First-principles data

harmonic transition-state theory on RPBE//rev-vdW-DF2 run on cyclo[CCCHCHCHCH]* + O* → cyclo[CCCCHCHCH]* + OH* on Ir(111) finished: base-10 logarithm of the per-site forward rate constant in s⁻¹ at 200 °C and unit coverages = -5.3, base-10 logarithm of the per-site forward rate constant in s⁻¹ at 300 °C and unit coverages = -2.1, base-10 logarithm of the per-site forward rate constant in s⁻¹ at 400 °C and unit coverages = 0.1, 300 °C reverse rate constant per site at unit coverages, log10(k/s⁻¹) = 6.5
harmonic transition-state theory on r²SCAN+rVV10//rev-vdW-DF2 run on the reaction SiHF2* → SiHF* + F* on Rh(211) (remark: the same calculation in rev-vdW-DF2 missed its lab check on barriers; only an estimate, as no saddle converged; the slab's lower magnetic state isn't used; further bonds break past the saddle) finished: 200 °C forward rate constant, log10(k/s⁻¹) = 5.6, 300 °C forward rate constant, log10(k/s⁻¹) = 6.8, 400 °C forward rate constant, log10(k/s⁻¹) = 7.7, 300 °C reverse rate constant per site at unit coverages, log10(k/s⁻¹) = 4.2
harmonic transition-state theory on r²SCAN+rVV10//rev-vdW-DF2 run on dissociation of adsorbed CH2NC into adsorbed CH2 and adsorbed CN on the Ru/Si-terminated (110) surface of CsCl-type RuSi (remark: the same calculation in rev-vdW-DF2 missed its lab check on barriers) finished: 200 °C forward rate constant, log10(k/s⁻¹) = 3.5, 300 °C forward rate constant, log10(k/s⁻¹) = 5.2, 400 °C forward rate constant, log10(k/s⁻¹) = 6.5, 300 °C reverse rate constant per site at unit coverages, log10(k/s⁻¹) = 5.6
harmonic transition-state theory on optB88-vdW//rev-vdW-DF2 run on Ti(C5H5)Cl3(ad) + Al(CH3)2(ad) → Ti(C5H5)Cl2(ad) + Al(CH3)2Cl(ad) on γ-TiAl(110) (Al-terminated) (remark: the same calculation in rev-vdW-DF2 missed its lab check on barriers; only an estimate, as no saddle converged) finished: base-10 logarithm of the per-site forward rate constant in s⁻¹ at 200 °C and unit coverages = 10.9, base-10 logarithm of the per-site forward rate constant in s⁻¹ at 300 °C and unit coverages = 10.9, base-10 logarithm of the per-site forward rate constant in s⁻¹ at 400 °C and unit coverages = 10.9, 300 °C reverse rate constant per site at unit coverages, log10(k/s⁻¹) = 3.3
harmonic transition-state theory on optB88-vdW//rev-vdW-DF2 run on *Ru(C6H6) → *Ru + *C6H6 on Ru(0001) (remark: the same calculation in rev-vdW-DF2 missed its lab check on barriers; DFT didn't follow the whole path) finished: 200 °C forward rate constant, log10(k/s⁻¹) = 4.1, 300 °C forward rate constant, log10(k/s⁻¹) = 5.3, 400 °C forward rate constant, log10(k/s⁻¹) = 6.2, 300 °C reverse rate constant per site at unit coverages, log10(k/s⁻¹) = 3.2
harmonic transition-state theory on optB88-vdW//rev-vdW-DF2 run on dissociation of adsorbed NHNH into 2 adsorbed NH on Ni(111) (remark: the same calculation in rev-vdW-DF2 missed its lab check on barriers) finished: 200 °C forward rate constant, log10(k/s⁻¹) = 8.9, 300 °C forward rate constant, log10(k/s⁻¹) = 9.7, 400 °C forward rate constant, log10(k/s⁻¹) = 10.2, 300 °C reverse rate constant per site at unit coverages, log10(k/s⁻¹) = -6.5, log₁₀ of the surface reaction probability per collision from the gas phase at 300 °C = 0.0
harmonic transition-state theory on RPBE//rev-vdW-DF2 run on the reaction CH3C(CH)N* + O* → CH3C(C)N* + OH* on Mo(321) finished: base-10 logarithm of the per-site forward rate constant in s⁻¹ at 200 °C and unit coverages = -0.5, base-10 logarithm of the per-site forward rate constant in s⁻¹ at 300 °C and unit coverages = 1.8, base-10 logarithm of the per-site forward rate constant in s⁻¹ at 400 °C and unit coverages = 3.4, 300 °C reverse rate constant per site at unit coverages, log10(k/s⁻¹) = 4.1
harmonic transition-state theory on optB88-vdW//rev-vdW-DF2 run on the reaction CCHCHCHC* → CHCHCHC* + C* on Al-terminated θ-CuAl2(001) (remark: the same calculation in rev-vdW-DF2 missed its lab check on barriers) finished: 200 °C forward rate constant, log10(k/s⁻¹) = -1.0, 300 °C forward rate constant, log10(k/s⁻¹) = 1.4, 400 °C forward rate constant, log10(k/s⁻¹) = 3.1, 300 °C reverse rate constant per site at unit coverages, log10(k/s⁻¹) = 7.3
harmonic transition-state theory on optB88-vdW//rev-vdW-DF2 run on step Ir(CH3NC(CH3)NCH2)* → Ir* + CH3NC(CH3)NCH2* on the Al/Ir-terminated IrAl(110) surface (remark: the same calculation in rev-vdW-DF2 missed its lab check on barriers; the barrier may be too low, as DFT didn't follow the whole path) finished: 200 °C forward rate constant, log10(k/s⁻¹) = 3.5, 300 °C forward rate constant, log10(k/s⁻¹) = 5.2, 400 °C forward rate constant, log10(k/s⁻¹) = 6.4, 300 °C reverse rate constant per site at unit coverages, log10(k/s⁻¹) = 4.6
harmonic transition-state theory on r²SCAN+rVV10//rev-vdW-DF2 run on formation of Mo(CO)* and N* from MoN(CO)* on the Mo/N-terminated β-Mo2N(001) slab (remark: the same calculation in rev-vdW-DF2 missed its lab check on barriers; the saddle has no imaginary mode on a rigid slab) finished: 200 °C forward rate constant, log10(k/s⁻¹) = 4.8, 300 °C forward rate constant, log10(k/s⁻¹) = 6.1, 400 °C forward rate constant, log10(k/s⁻¹) = 7.1, 300 °C reverse rate constant per site at unit coverages, log10(k/s⁻¹) = 7.6
harmonic transition-state theory on rev-vdW-DF2 run on the reaction CH3CH* → CH2CH* + H* on Si-terminated hexagonal MoSi2(10-11) (remark: this method missed its lab check on barriers) finished: 200 °C forward rate constant, log10(k/s⁻¹) = 4.7, 300 °C forward rate constant, log10(k/s⁻¹) = 6.0, 400 °C forward rate constant, log10(k/s⁻¹) = 7.0, 300 °C reverse rate constant per site at unit coverages, log10(k/s⁻¹) = 6.1
harmonic transition-state theory on r²SCAN+rVV10//rev-vdW-DF2 run on CH3NC* dissociation to CH3N* + C* on C49-TiSi2(021) (Si termination, a < c < b setting) (remark: the same calculation in rev-vdW-DF2 missed its lab check on barriers) finished: 200 °C forward rate constant, log10(k/s⁻¹) = 5.0, 300 °C forward rate constant, log10(k/s⁻¹) = 6.5, 400 °C forward rate constant, log10(k/s⁻¹) = 7.6, 300 °C reverse rate constant per site at unit coverages, log10(k/s⁻¹) = -5.0
harmonic transition-state theory on RPBE//rev-vdW-DF2 run on the reaction CH2CH* → CH2* + CH* on Co/Si-terminated CoSi(100) finished: 200 °C forward rate constant, log10(k/s⁻¹) = -3.7, 300 °C forward rate constant, log10(k/s⁻¹) = -0.8, 400 °C forward rate constant, log10(k/s⁻¹) = 1.3, 300 °C reverse rate constant per site at unit coverages, log10(k/s⁻¹) = 5.6
harmonic transition-state theory on rev-vdW-DF2 run on the reaction SiCl3F* → SiCl3* + F* on Si-terminated MnP-type RhSi(011) (axes b < a < c) (remark: this method missed its lab check on barriers; further bonds break past the saddle) finished: 200 °C forward rate constant, log10(k/s⁻¹) = 3.1, 300 °C forward rate constant, log10(k/s⁻¹) = 4.7, 400 °C forward rate constant, log10(k/s⁻¹) = 5.8, 300 °C reverse rate constant per site at unit coverages, log10(k/s⁻¹) = -5.1, log₁₀ of the surface reaction probability per collision from the gas phase at 300 °C = -8.1
harmonic transition-state theory on rev-vdW-DF2 run on Ti(NH2)I3* + H* → Ti(NH2)I2* + HI* step on the (100) surface of TiN with mixed N/Ti termination (remark: this method missed its lab check on barriers; only an estimate, as no saddle converged) finished: base-10 logarithm of the per-site forward rate constant in s⁻¹ at 200 °C and unit coverages = -6.2, base-10 logarithm of the per-site forward rate constant in s⁻¹ at 300 °C and unit coverages = -2.8, base-10 logarithm of the per-site forward rate constant in s⁻¹ at 400 °C and unit coverages = -0.4, 300 °C reverse rate constant per site at unit coverages, log10(k/s⁻¹) = 12.5
harmonic transition-state theory on optB88-vdW//rev-vdW-DF2 run on CH2CHCHCHCHCHCC* dissociation to CHCHCHCHCHCHCC* + H* at the (111) surface of copper (remark: the same calculation in rev-vdW-DF2 missed its lab check on barriers) finished: 200 °C forward rate constant, log10(k/s⁻¹) = -2.4, 300 °C forward rate constant, log10(k/s⁻¹) = 0.2, 400 °C forward rate constant, log10(k/s⁻¹) = 2.1, 300 °C reverse rate constant per site at unit coverages, log10(k/s⁻¹) = 6.9